Computed values

Task: estimate the PBEsol on r²SCAN+rVV10 geometries result for a free-standing (001) film of 10 cation layers cut from rutile (P42/mnm) TiO2 (2×2 cell, with 4 H2O taken up on each face per 84 Å² cell) (remark: not checked against measurements; these methods wrongly put other TiO2 phases below rutile).
Answer: energy relative to bulk rutile (P42/mnm) and isolated H₂O at 0 K 74.9 meV per cation